DFT results

With PBEsol ΔSCF on r²SCAN+rVV10 geometries, we obtain for a C atom (bonded to 3 H and C) of intact adsorbed MeCHO on dried amorphous SiO2, with strained, exposed Si and 1.4 free OH per nm² (coverage 0.69 per nm²) (remark: its lab check passed, but had no case like this; one small patch, and a learned potential made the glass; the surface is metastable, as it has a lower form; at best metastable, as a reacted form is lower; less sure, as electrons probably drifted into a level that the hole pulls down) a C 1s core-level binding energy (CLBE, from the surface's pre-adsorption vacuum level, aligned to one measured peak) of 291.93 eV.